Task: estimate the r²SCAN+D3(BJ) result for AlIn2GaTe2SeS (Cm).
Answer: CBM effective mass 0.36 m_0

Task: estimate the LDA result for MgGeP2O8 (C2/m) (remark: doubtful).
Answer: CBM effective mass 0.60 m_0